First-principles data

When HNaSn in P2_1/m, #11 is calculated with PBEsol+SOC, the formation energy per atom is -0.13 eV per atom.

We ran GGA-PBEsol on AlIrPdZr in F-43m, #216 and found that its formation energy per atom is -0.85 eV per atom.